Calculated properties

Compound; Space group; System; Method; Remark; Result
HfPt3Se6Te2; P3m1; neutral Pt-on-Te antisite (site 1 of 2), 36-atom cell, from the pure elements; SevenNet-0 (machine-learned potential); doubtful: it includes the strain energy of another functional's geometry; energy of formation 2.20 eV
Au4CuGa2; Pbam, No. 55; -; HISS; -; average DOS within approximately ±0.4 eV of the Fermi level 0.237 states/eV per atom
Ti4Nb4Rh; I4/mmm, No. 139; -; r²SCAN; -; "cell length a 9.730 angstrom; c 3.204 angstrom"
FePt2Au; -; film, in (11-20) orientation,, thickness ~8 Å, Li replacing the outermost Au atoms; r²SCAN; -; "average DOS within approximately ±0.2 eV of the Fermi level 0.603 states/eV per atom; spin polarisation of the electronic states near the Fermi level -48.93 %; largest atomic spin magnetic moment 3.393 Bohr magnetons"
In2Al2NAs3; Amm2, No. 38; -; r²SCAN; -; "cell length a 4.012 angstrom; lattice parameter b 7.858 angstrom; c 11.05 angstrom"
MoRh3Al2(110); P4/mmm, No. 123; 8.1 Å thick; DFT-LDA; -; average DOS within approximately ±0.2 eV of the Fermi level 0.654 states/eV per atom
Ta2WMo2S10; -; neutral W-on-Ta antisite (site 1 of 2) in a sheet, 30-atom cell; mBEEF; -; "calculated largest energy gap near the Fermi level 1.135 eV; calculated E_LUMO − E_HOMO 0.000 eV"
Rb2MnHgCl6; R-3, No. 148; -; HSE12s; not the ground state; magnetic moment 0.50 μB per atom
Zr2InN(11-20); R-3m, No. 166; 8.1 Å thick; r²SCAN; -; E_surf 1.68 J/m²
SrCdAsI; R-3m; sheet, 2 layers; optB88-vdW; -; directional harmonic mean hole mass ⟨1/mh*⟩⁻¹ 0.222 m₀
PuRu; Pm-3m; (110) surface, 9.4 Å film; GGA-PBEsol; doubtful; magnetic moment 2.20 μB per atom
Co3NiCu10; C2, No. 5; -; MACE-MPA-0 (machine-learned potential); -; "polycrystalline transverse sound velocity 2.601 km s⁻¹; θD from the mean sound velocity 382.4 K"
CrPt6Ga; P4/mmm, No. 123; Sn-for-Ga substitution (Sn_Ga), 1 out of 4; r2SCAN-L; -; "average DOS within approximately ±0.4 eV of the Fermi level 0.928 states/eV per atom; spin polarisation of the electronic states near the Fermi level 40.05 %; M_tot per cell 11.77 Bohr magnetons; largest atomic spin magnetic moment 3.032 Bohr magnetons"
Ta2RuAl3; P6_3/mmc, No. 194; -; GGA-PBEsol; -; formation enthalpy -0.41 eV atom⁻¹
SrPt2As2; P2_1/c, No. 14; -; GGA-PBEsol; -; average DOS within approximately ±0.4 eV of the Fermi level 0.452 states/eV per atom
Co3PtCu3; R3m; -; r²SCAN; -; "cell length a 2.569 angstrom; c 44.55 angstrom; crystallographic density Dx 11.01 g/cm^3; average distance from each atom to its closest neighbor 2.545 angstrom; min. internuclear distance 2.526 angstrom"